Computed values

According to phonons alone in r²SCAN, at 300 K, FeB-type TiB has an electron MFP at 300 K from r²SCAN of 7.3 nm. According to r²SCAN+rVV10, for one domain at 0 K, ordered Mg0.75Cd0.25S [#31] has a magnitude of d_33 along [001] of 11.8 pC/N. At the r²SCAN+rVV10 level, a (100)-oriented BiTlP2Se6 surface [#14] shows a γ_surf of 0.20 J m-2. According to ensemble Monte Carlo (on r²SCAN's valleys corrected by HSE06), wurtzite-stannite CdCu2SiS4 has an electron drift velocity reduction from E_peak to 2E_peak of 26 %, a peak electron drift velocity of 1.64 10⁷ cm/s, an applied field needed to bring electrons to 90% of their highest drift velocity of 42 kV/cm, a MC-simulated electron mobility μ_n along the applied field of 480 cm²/(V s), a field strength at which the electron drift velocity v_d peaks of 56 kV/cm and an ensemble-averaged electron energy at a field strength of 100 kV/cm of 0.553 eV. According to Boltzmann equation in r²SCAN, with Hf's mass set to 47.9, orthorhombic perovskite HfCaO3 (temperature: 300, mass of: Hf, mass: 47.9) has a Tr(κ_ph)/3 at T = 300 K from the phonon Boltzmann equation at the r2SCAN level, with one atomic species assigned a different mass of 6.18 W/(m·K), a largest eigenvalue of κ_lat (r2SCAN, phonon BTE, T = 300 K, one element's mass altered) of 6.60 W/(m·K), a smallest principal component of the lattice thermal conductivity tensor at 300 K from the Boltzmann transport equation with r²SCAN and a modified mass for one element of 5.54 W/(m·K), a κ_lat anisotropy ratio (max/min) at 300 K from the r2SCAN phonon BTE with mass substitution on a single element of 1.19, a direction-averaged κ_L at 300 K without isotope scattering (r2SCAN phonon BTE, modified atomic mass for one element) of 6.23 W/(m·K) and a r²SCAN BTE mode-averaged phonon linewidth normalized by frequency at 300 K with mass substitution on one element of 2.15 %. At the hybrid DFT (HSE06) level, GeIrS [P21/c] shows a computed E_g of 0.74 eV. At the rev-vdW-DF2 level, Cu4NaSb2 [#166] shows a formation energy from the elements of -0.08 eV/atom. According to Boltzmann equation in r²SCAN+rVV10, ordered Hg0.25Cd0.75Te [#215] has a relative coherence contribution to the lattice thermal conductivity at 300 K (BTE, r2SCAN) of 8.00 %, a highest-to-lowest directional ratio of lattice thermal conductivity κ_l at 300 K obtained by solving the BTE with r2SCAN force constants of 1.00, a smallest eigenvalue of the κ_L tensor at 300 K (r2SCAN-BTE) of 1.24 W/(m·K), a mean ratio of phonon line width to phonon frequency at 300 K (DFT-BTE, r2SCAN) of 4.10 % and an average lattice thermal conductivity at 300 K (r2SCAN+rVV10) of 1.24 W/(m·K).